At the BLYP level, orthorhombic Fe2Sn (space group No. 65) shows a density of electronic states g(E) within roughly 0.4 eV on either side of the Fermi level of 1.071 states/eV per atom and a highest spin magnetic moment among all atomic sites of 1.734 μ_B. According to AM05, trigonal Re2MoO9 (space group No. 164) has a density of electronic states g(E) within roughly 0.4 eV on either side of the Fermi level of 0.179 states/eV per atom. At the LAK level, Hf6ZrN7 (space group C2/m) shows a density of electronic states g(E) within roughly 0.4 eV on either side of the Fermi level of 0.296 states/eV per atom. At the rev-vdW-DF2 level, trigonal W3PtS5Se3 (space group No. 156) shows a density of electronic states g(E) within roughly 0.4 eV on either side of the Fermi level of 0.240 states/eV per atom. At the rev-vdW-DF2 level, trigonal W2SnReS8 (space group No. 156) shows a density of electronic states g(E) within roughly 0.4 eV on either side of the Fermi level of 0.258 states/eV per atom. According to LDA, rhombohedral Zr5AsPTe4 (space group No. 160) (ε_biax = +2% in the (0001) plane) has a density of electronic states g(E) within roughly 0.4 eV on either side of the Fermi level of 0.379 states/eV per atom. At the RPBE level, CrTiNbN3 (space group P-3m1) shows a density of electronic states g(E) within roughly 0.4 eV on either side of the Fermi level of 0.432 states/eV per atom, a near-EF spin polarization of -1.33 % and a highest spin magnetic moment among all atomic sites of 2.296 μ_B. According to PBEsol, CuMn4O8 (space group R-3m) (on the lattice of LiMn4O8) (remark: doubtful) has a density of electronic states g(E) within roughly 0.4 eV on either side of the Fermi level of 0.395 states/eV per atom and a near-EF spin polarization of -73.65 %. According to PBEsol, TaNb2Co3 (space group P4/mmm) (no spin) has a density of electronic states g(E) within roughly 0.4 eV on either side of the Fermi level of 1.074 states/eV per atom and an energy difference ΔE relative to the calculation started from ferromagnetic (FM) order of -100.7 meV per Co atom. According to r2SCAN, trigonal AuCu5Sn6 (space group No. 164) (ε_[0001] = +1.5%, uniaxial) has a density of electronic states g(E) within roughly 0.4 eV on either side of the Fermi level of 0.310 states/eV per atom, a strain energy of 1.613 meV per atom and a uniaxial stress (tension positive) of 1.923 GPa. At the rev-vdW-DF2 level, monoclinic ordered PdSe1.5S0.5 (space group No. 4) (ε_biax = -1.5% in the (001) plane) (remark: doubtful) shows a density of electronic states g(E) within roughly 0.4 eV on either side of the Fermi level of 0.179 states/eV per atom and a strain energy of 3.193 meV per atom. At the PBEsol level, vanadium dioxide(B) shows a density of electronic states g(E) within roughly 0.4 eV on either side of the Fermi level of 0.432 states/eV per atom, a near-EF spin polarization of 85.50 % and a highest spin magnetic moment among all atomic sites of 1.108 μ_B. According to RPBE, tetragonal PbHf2W2S6 (space group No. 123) has a density of electronic states g(E) within roughly 0.4 eV on either side of the Fermi level of 0.329 states/eV per atom. At the PBE level, rhombohedral Ta2CrC2 (space group No. 166) (FM state) shows a density of electronic states g(E) within roughly 0.4 eV on either side of the Fermi level of 0.564 states/eV per atom, a near-EF spin polarization of 53.00 % and a highest spin magnetic moment among all atomic sites of 1.431 μ_B. According to r2SCAN, monoclinic SnSi5Ge5C (space group No. 6) (ε_[100] = -2%, uniaxial) has a density of electronic states g(E) within roughly 0.4 eV on either side of the Fermi level of 0.092 states/eV per atom, a strain energy of 3.381 meV per atom and a uniaxial stress (tension positive) of -2.724 GPa. According to LDA, trigonal Al6N3P2As (space group No. 156) has a density of electronic states g(E) within roughly 0.4 eV on either side of the Fermi level of 0.076 states/eV per atom. At the r2SCAN level, trigonal Ti3Nb3Al2C4 (space group No. 156) (ε_biax = +1.5% in the (0001) plane) shows a density of electronic states g(E) within roughly 0.4 eV on either side of the Fermi level of 0.312 states/eV per atom. At the PBEsol level, hexagonal NaLaPd10 (space group No. 191) shows a density of electronic states g(E) within roughly 0.4 eV on either side of the Fermi level of 0.838 states/eV per atom. According to PBE, orthorhombic ZrTaC2 (space group No. 25) (ε_biax = -2.25% in the (001) plane) has a density of electronic states g(E) within roughly 0.4 eV on either side of the Fermi level of 0.271 states/eV per atom. At the PBEsol level, orthorhombic Ti3WSi8 (space group No. 38) (constrained to the Ti3WAl8 lattice) shows a density of electronic states g(E) within roughly 0.4 eV on either side of the Fermi level of 0.696 states/eV per atom. According to PBE+D3(BJ), trigonal TaW2MoS8 (space group No. 156) has a density of electronic states g(E) within roughly 0.4 eV on either side of the Fermi level of 0.174 states/eV per atom. At the PBEsol level, monoclinic TaNb5AsP5 (space group No. 8) (sheared by +2.25% between the [001] and [010] axes) shows a density of electronic states g(E) within roughly 0.4 eV on either side of the Fermi level of 0.258 states/eV per atom, a strain energy of 4.948 meV per atom and a tangential stress of 4.464 GPa. According to PBE, Ni3CdGe4Se8 (space group Pm) has a density of electronic states g(E) within roughly 0.4 eV on either side of the Fermi level of 0.559 states/eV per atom. At the PBEsol level, monoclinic HfTi7Si7Ge (space group No. 6) (ε_biax = +1.5% in the (001) plane) shows a density of electronic states g(E) within roughly 0.4 eV on either side of the Fermi level of 0.408 states/eV per atom, a strain energy of 6.437 meV per atom and an average of the two in-plane principal stresses (tension taken as positive) of 4.595 GPa. At the PBE level, trigonal ordered Hf0.25Zr0.75N (space group No. 164) (pressurized to 12 GPa) shows a density of electronic states g(E) within roughly 0.4 eV on either side of the Fermi level of 0.249 states/eV per atom. According to PBE, ZnFe2Se4 (space group Fd-3m) (remark: not the ground state) has a density of electronic states g(E) within roughly 0.4 eV on either side of the Fermi level of 0.883 states/eV per atom, a near-EF spin polarization of -71.84 % and a highest spin magnetic moment among all atomic sites of 0.988 μ_B. According to PBE, orthorhombic MgAgN (space group No. 62) (ε_[100] = +0.8%, uniaxial) has a density of electronic states g(E) within roughly 0.4 eV on either side of the Fermi level of 0.166 states/eV per atom. According to PBEsol, monoclinic W3MoS4Te4 (space group No. 6) has a density of electronic states g(E) within roughly 0.4 eV on either side of the Fermi level of 0.320 states/eV per atom. At the LDA level, tetragonal ordered W0.75Mo0.25Se3 (space group No. 123) (remark: doubtful) shows a density of electronic states g(E) within roughly 0.4 eV on either side of the Fermi level of 0.705 states/eV per atom. At the rev-vdW-DF2 level, monoclinic W2Ta2SeTe7 (space group No. 6) shows a density of electronic states g(E) within roughly 0.4 eV on either side of the Fermi level of 0.483 states/eV per atom. According to PBEsol, trigonal ordered Ta0.375Nb0.625N (space group No. 156) (ε_biax = -3% in the (0001) plane) has a density of electronic states g(E) within roughly 0.4 eV on either side of the Fermi level of 0.088 states/eV per atom, a strain energy of 51.20 meV per atom and an average of the two in-plane principal stresses (tension taken as positive) of -26.69 GPa. According to LDA, monoclinic Ni3GeSi2 (space group No. 6) (ε_[001] = -2%, uniaxial) has a density of electronic states g(E) within roughly 0.4 eV on either side of the Fermi level of 0.299 states/eV per atom.